First-principles data

With DFT-PBEsol, we obtain for CuAg (P4/nmm, #129) a compression modulus of 136 GPa.
Calculations on Ir2CaC2 (Fddd, #70) with DFT-r2SCAN yield a ρ_calc of 10.65 g/cm³, an average nearest-neighbor distance of 2.158 Å, a cell parameter a of 6.372 Å, a b-axis lattice constant of 9.298 Å, a unit cell dimension c of 9.441 Å and an avg. NN distance at the Ir site (4 neighbors) of 2.083 Å.
With DFT-PBEsol, we obtain for Ga4InAlP2As4 (C222, #21) a reciprocal of the direction-averaged inverse hole effective mass of 0.148 m_0, a Hill shear modulus of 41.13 GPa, a Hill Young's modulus EH of 103.6 GPa, a max. Γ phonon freq. (computed cell) of 375.4 cm⁻¹, a mixing energy relative to InGa2PAs2 and AlGa2PAs2 in the I-4m2 structure of 0.012 meV atom⁻¹ and a polycrystalline Poisson's ratio ν (Hill average) of 0.259.
Calculations on Mg2SiSe4 (I-42m, #121) with DFT-r2SCAN (remark: without LO-TO splitting) yield a maximum zone-center phonon frequency (no LO-TO splitting) of 433 cm⁻¹.
With DFT-PBEsol, we obtain for ordered MgS0.2Te0.8 (R3m, #160) a reciprocal of the direction-averaged inverse hole effective mass of 0.474 m_0, a Hill shear modulus of 12.22 GPa, a Hill Young's modulus EH of 33.15 GPa, a C11 of 57.70 GPa and a C12 of 29.30 GPa.
With SevenNet-0 (machine-learned potential), we obtain for Sn3ScC3N (Pm, #6) a formation energy per atom of 0.3 eV atom⁻¹.
Calculations on PtSSe (C2/m, #12) ((100)-plane biaxial strain: -1.2%) with r²SCAN+D3(BJ)-ATM+SOC yield a calculated minimum direct band gap of 1.239 eV.
With DFT-PBEsol, we obtain for HgYCsF6 (P312, #149) a V/N of 22 Å^3/atom.
With PET-OMAD-S (machine-learned potential), we obtain for CaZnGa2Al (I-4m2) a formation energy per atom of -0.4 eV atom⁻¹.
Calculations on AlNiRuNb (I-4m2, #119) (at 6 GPa) with MVS yield a density of states within about 0.2 eV of the Fermi energy of 0.640 states/eV per atom and an avg. Fermi velocity vF of 2.434 10⁵ m/s.
With SCAN+rVV10, we obtain for Au2Te2Se (C2/m, #12) a formation energy per atom of -0.1 eV atom⁻¹.
With DFT-r2SCAN, we obtain for AlGa3Zn2O8 (R-3m, #166) a cell parameter a of 5.862 Å, a unit cell dimension c of 14.24 Å, a ρ_calc of 5.817 g/cm³ and an average nearest-neighbor distance of 1.947 Å.
Calculations on Zn2ZrSb (I-4m2, #119) with DFT-PBEsol yield an intrinsic resistivity at 300 K of 24 μΩ-cm.
Calculations on Pb4CdS2Se3 (Imm2, #44) with DFT-r2SCAN yield a calculated Eg of 0.9 eV.
Calculations on TaN (tantalum nitride) (P-62m, #189) with rVV10 yield a density of states within about 0.2 eV of the Fermi energy of 0.095 states/eV per atom.
With DFT-r2SCAN, we obtain for VTaMo2C4 (R-3m, #166) a formation energy per atom of -0.3 eV atom⁻¹.
With DFT-r2SCAN, we obtain for Hg2LiBSe4 (I-4, #82) ((001)-plane biaxial strain: +3%) a lowest optical phonon frequency at Γ (imaginary shown as negative) of 27.54 cm⁻¹.
With DSH, we obtain for GaCuMg2Se4 (I-42m, #121) a calculated Eg of 3.0 eV.
Calculations on CsBiO2 (C2/c) with DFT-PBEsol yield a static dielectric constant ε0 of 12.
With DFT-PBEsol, we obtain for GaHfCo2 (P4/mmm, #123) ((001)-plane biaxial strain: +3%) a lowest optical phonon frequency at Γ (imaginary shown as negative) of 115.2 cm⁻¹.
Calculations on KAg2SbCl6 (R-3) with DFT-PBEsol (remark: doubtful) yield a reciprocal of the direction-averaged inverse hole effective mass of 4.393 m_0.
With DFT-PBEsol, we obtain for Pd8Mo (I4/mmm, #139) a compression modulus of 218 GPa.
Calculations on Cu2GeSTe2 (Imm2, #44) (+3% [001] uniaxial strain, lateral dimensions fixed) with DFT-PBEsol yield a lowest optical phonon frequency at Γ (imaginary shown as negative) of 52.97 cm⁻¹.
Calculations on Cu3Te2 (P4mm, #99) (fixed Ag3Te2 cell) with DFT-PBEsol (remark: doubtful: a control may not isolate what it is meant to, or may not be quite as described) yield a density of states within about 0.2 eV of the Fermi energy of 0.460 states/eV per atom, a Drude ħω_p (rms average over x, y and z) of 2.950 eV, an ωp (basal plane) of 3.479 eV, an ωp ∥ c of 1.378 eV, a direction-averaged ρλ of 26.07 10⁻¹⁶ Ω m² and a basal-plane resistivity scaling figure of merit (ρ0λ) of 19.17 10⁻¹⁶ Ω m².